We ran DFT-r2SCAN on Ag2MnSnS4 (space group I-4) and found that its phonon cutoff frequency is 357 cm^-1, its highest longitudinal-optic mode frequency at the Brillouin zone centre is 357 cm^-1, its centroid of the phonon DOS is 175 cm^-1, its Debye temp. (from avg. phonon frequency) is 335 K, its maximum phonon gap width Δω_max is 31 cm^-1 and its ZPE is 32.5 meV/atom. When triclinic Mn3MgLa4O12 (space group P-1) is calculated with r2SCAN+U (remark: has imaginary modes; may be too low, without LO-TO splitting), the phonon cutoff frequency is 687 cm^-1. When CsYZnSe3 (space group Cmcm) is calculated with r2SCAN+rVV10, the phonon cutoff frequency is 250 cm^-1, the highest longitudinal-optic mode frequency at the Brillouin zone centre is 250 cm^-1, the centroid of the phonon DOS is 126 cm^-1, the Debye temp. (from avg. phonon frequency) is 241 K, the maximum phonon gap width Δω_max is 0 cm^-1 and the ZPE is 23.4 meV/atom. We ran DFT-r2SCAN on orthorhombic V3GeC (space group Cmcm) and found that its phonon cutoff frequency is 724 cm^-1, its centroid of the phonon DOS is 317 cm^-1, its Debye temp. (from avg. phonon frequency) is 608 K, its maximum phonon gap width Δω_max is 226 cm^-1, its ZPE is 58.9 meV/atom and its constant-volume specific heat capacity at 298 K is 0.425 kJ/(kg K). We ran DFT-r2SCAN on NaGeNbO5 (space group P21/c) and found that its phonon cutoff frequency is 948 cm^-1, its centroid of the phonon DOS is 374 cm^-1, its Debye temp. (from avg. phonon frequency) is 717 K, its maximum phonon gap width Δω_max is 122 cm^-1, its ZPE is 69.5 meV/atom and its constant-volume specific heat capacity at 298 K is 0.557 kJ/(kg K). We ran DFT-r2SCAN on Zn4InGaO7 (space group P63/mmc) and found that its phonon cutoff frequency is 679 cm^-1, its centroid of the phonon DOS is 333 cm^-1, its Debye temp. (from avg. phonon frequency) is 638 K, its maximum phonon gap width Δω_max is 0 cm^-1, its ZPE is 61.9 meV/atom and its constant-volume specific heat capacity at 298 K is 0.458 kJ/(kg K). We ran r2SCAN+rVV10 on monoclinic SnSbBS4 (space group P21) and found that its phonon cutoff frequency is 915 cm^-1, its highest longitudinal-optic mode frequency at the Brillouin zone centre is 915 cm^-1, its centroid of the phonon DOS is 258 cm^-1, its Debye temp. (from avg. phonon frequency) is 495 K, its maximum phonon gap width Δω_max is 387 cm^-1 and its ZPE is 48.0 meV/atom. We ran DFT-r2SCAN on half-Heusler BiNiLu (space group F-43m) (remark: may be too low, without LO-TO splitting) and found that its phonon cutoff frequency is 190 cm^-1.